Computed values

Formula	Symmetry	System	Functional	Result
MgCdSe₂	R3m, No. 160	at the lattice parameters of MgZnSe₂	GGA-PBEsol	average nearest-neighbor distance ⟨dNN⟩ 2.489 Å; ⟨d⟩ from the Cd site to its 4 NNs 2.543 Å
MgCdSn2O6	R3	+1.5% biaxial strain in the (10-10) plane, other dimensions held	GGA-PBEsol	average nearest-neighbor distance ⟨dNN⟩ 2.087 Å; minimum first-shell distance around Sn 2.061 Å; d_max from Sn to its first coordination shell 2.148 Å
MoSeTe	-	2D sheet, both in-plane lattice constants changed by +0.5%	GGA-PBE	average nearest-neighbor distance ⟨dNN⟩ 2.614 Å; thickness t measured between outermost atomic centres 3.466 Å; minimum first-shell distance around Te 2.721 Å; d_max from Te to its first coordination shell 2.721 Å
ZrI₄	P4̄3m, No. 215	ε_biax = +2% in the (001) plane, all other strains zero	rev-vdW-DF2	average nearest-neighbor distance ⟨dNN⟩ 2.694 Å; minimum first-shell distance around Zr 2.694 Å; d_max from Zr to its first coordination shell 2.694 Å